When GB diffusion of As in the Σ5 (210)[001] symmetric tilt GB of fcc Rh is calculated with r2SCAN (remark: this method missed its lab check), the excess energy of As on a substitutional site over the most favorable As configuration there is 0.00 eV, the relative energy of the substitutional As–vacancy pair on Rh sites, referenced to the most stable As state there is 1.16 eV and the energy of the As interstitial/interstitialcy relative to the lowest-energy As configuration there is 0.57 eV.